Within r2SCAN+rVV10, Fe2Ga2Te5 (P4) is found to have a maximum local magnetic moment of 3.29 μ_B, a saturation magnetic polarisation Js of 0.00 T and a lowest energy among non-FM spin configurations, referenced to FM of -30 meV per magnetic atom.
Within r²SCAN, the MgIn (100) surface (I41/a, no. 88) is found to have an electron work function of 3.90 eV.
Within r²SCAN, the tungsten digermanide (110) surface (I4/mmm, no. 139) is found to have an electron work function of 4.31 eV.
Within r2SCAN+D4, the tellurium(IV) oxide (211) surface (I-42d, no. 122) is found to have a surface energy σ of 0.44 J m-2.
VBrF2 (I41/amd, no. 141) was studied in r2SCAN+U, where its maximum local magnetic moment equals 1.52 μ_B, its saturation magnetic polarisation Js equals 0.29 T and its lowest energy among non-FM spin configurations, referenced to FM equals 7 meV per magnetic atom.
Within r²SCAN, Sr5Sn2Ge (Ima2, no. 46) is found to have a ρ_calc of 4.28 g/cm3, an energy above the lowest-energy combination of other phases of 6 meV per atom, an E_coh per atom of 3.16 eV per atom and a DOS at EF of 0.13 per eV per atom.
SrRu2Si (Pmma) was studied in r²SCAN (remark: the magnetic order is undecided), where its maximum local magnetic moment equals 0.99 μ_B, its saturation magnetic polarisation Js equals 0.29 T, its magnitude of the spin polarization at the Fermi level equals 27 % and its lowest energy among non-FM spin configurations, referenced to FM equals 1 meV per magnetic atom.
YScMnNiIr (Cm, no. 8) was studied in r²SCAN, where its E_form equals -0.58 eV per atom.